According to r²SCAN, BeNa2Se2 (space group Ibam, #72) has a r2SCAN gap without the coupling of 3.51 eV.
According to r²SCAN, Mg8InGa2 (space group P-1) has an elastic constant (C11) of 74.0 GPa, an elastic constant (C12) of 31.7 GPa, an elastic constant (C13) of 31.9 GPa, an elastic constant (C22) of 72.2 GPa, an elastic constant (C23) of 32.1 GPa and an elastic constant (C33) of 73.2 GPa.
According to r²SCAN, SrAgSn3 (space group I4mm) has an absorption of a small sphere in water (400 to 700 nm) of 12 μm²/μm³ and an absorption of a small sphere in water (700 to 1350 nm) of 4.4 μm²/μm³.
According to r2SCAN+rVV10, C9H8N2O (space group P21) has a hole mass (at 6° from a) of 2.6 m_e, a hole mass (at 6° from the normal to the ab plane) of 10 m_e and a hole mass (along b) of 14 m_e.
According to r²SCAN, Rh6TiSc5 (space group Cmmm, #65) has a permittivity at 633 nm (ε1) of -3.6 and a permittivity at 633 nm (ε2) of 12.
At the r2SCAN+U shifted to the HSE06 gap level, PuCoBaO6 (space group P-31c, #163) shows a refractive index at 589 nm (across c) of 2.48 and a refractive index at 589 nm (along c) of 2.22.
According to r2SCAN+U, AlFeSr2O5 (space group Cmc21, #36) has a mean Bader basin volume (Sr) of 15.6 Å³, a mean Bader basin volume (Fe) of 8.3 Å³, a mean Bader basin volume (Al) of 3.6 Å³ and a mean Bader basin volume (O) of 14.7 Å³.
According to HSE, MoWRb2N4 (space group I-4, #82) has a sizes of the largest moments within atomic spheres (Mo) of 0.14 μB.